We ran r2SCAN meta-GGA on Li5Ti3Ge2B5O20 (C2) and found that its formation energy per atom is -2.6 eV per atom.

When Pd5TlSe (P4/mmm) is calculated with r2SCAN+rVV10, the formation energy per atom is -0.3 eV per atom.

We ran DFT (PBEsol) on TiAu2Cd (Fm-3m) and found that its formation energy per atom is -0.3 eV per atom.

When Ti2O3 (α, R-3c) is measured, the formation enthalpy is -1520 kJ/mol (298 K). We ran DFT (PBEsol) on Ti2O3 (Pbcn) and found that its formation energy per atom is -2.9 eV per atom.

We ran r2SCAN meta-GGA on Zn4BeO5 (I-4) and found that its formation energy per atom is -1.9 eV per atom.

When Cu2GaAlSe4 (I-4) is calculated with r2SCAN meta-GGA, the formation energy per atom is -0.7 eV per atom.

When NiBi2Se (R-3m) is calculated with DFT (PBEsol), the formation energy per atom is -0.2 eV per atom.

We ran r2SCAN+rVV10 on Sr2CaCu2 (R-3m) and found that its formation energy per atom is 0.0 eV per atom.

When PbSnF6 (R-3) is calculated with DFT (PBEsol), the formation energy per atom is -2.4 eV per atom.

We ran r2SCAN meta-GGA on scheelite-type ThGeO4 and found that its formation energy per atom is -3.0 eV per atom.

When LiBaInAs2 (I-4m2) is calculated with HSE06 hybrid DFT, the formation energy per atom is -0.9 eV per atom.

When Li8NS (Pm-3m) is calculated with r2SCAN meta-GGA, the formation energy per atom is -0.4 eV per atom.